First-principles data

crystal & symmetry & system & method & remark & result & lab value \\
\hline
SnAuCa4N2 (010) & Amm2 & d_slab = 3.5 Å & GGA-PBEsol & doubtful: the cells may differ in a second way, such as a distortion that only some of them made, so their differences needn't come from the stated change & WF 2.7 eV & - \\
BiInCsH (11-20) & P3m1 & d_slab = 7.1 Å & HSE & - & theoretical direct band gap 1.540 eV & - \\
rammelsbergite (nickel diarsenide) & Pnnm & (100) slab, d_slab = 11.8 Å & r²SCAN & - & theoretical Eg 0.0 eV & bulk NiAs2 (β, rammelsbergite, marcasite type, Pnnm): band gap 0.05 eV (ceramic, thermal gap, approximate, from data at 400-500 K, resistivity vs temperature) \\
ordered AlP0.6As0.4 & C2 & - & GGA-PBEsol & - & hole effective mass (harmonic mean over directions) 0.302 m_0; Voigt–Reuss–Hill shear modulus 42.95 GPa; Hill-averaged Young's modulus 109.5 GPa; Voigt-Reuss-Hill Poisson ratio ν_VRH 0.275; theoretical Vickers hardness (Hv, empirical model) 6.485 GPa & - \\
La2Ni2GeSi & P4mm & Cu substituting for Si, 1 in 4 & optB88-vdW & - & DOS within ~0.4 eV of EF 0.778 states/eV per atom & - \\
ScNa3Br6 (0001) & P-31c & d_slab = 12.9 Å & OFR2 & - & E_vac − E_VBM 7.6 eV & - \\
SrTl2O2 & R-3m & Hg substituting for Tl, 1 in 14 & r²SCAN+D3(BJ) & - & substitution energy 1.5 eV & - \\
Al4Pt3IrY2 & P-4m2 & Ga_{Al} center (site 1 of 3), 1 of 16 replaced & HSE & - & substitution energy 0.4 eV & - \\
Tl3Cs2Br5 & C2/m & Se_{Br} center (next to 2 Tl), 1 of 15 replaced & HSE & - & theoretical max. energy gap near EF 1.898 eV; theoretical energy of the lowest unoccupied state relative to the highest occupied state 1.147 eV; net μ_spin per cell 1 μB; largest single-site spin moment (m_max) 0.446 μB & - \\
GaYF6 (001) & Fm-3m & d_slab = 8.1 Å & r²SCAN+D3(BJ)-ATM & - & E_surf 0.7 J m⁻² & - \\
NaYTl2Cl6 & R-3 & (11-20) surface, 3.8 Å film & GGA-PBEsol & - & E_surf 0.3 J m⁻² & - \\
ZrMgLi2Se4 & P2/m & - & MACE-MPA-0 (machine-learned potential) & - & elastic-constant Debye temperature TD 294.4 K & - \\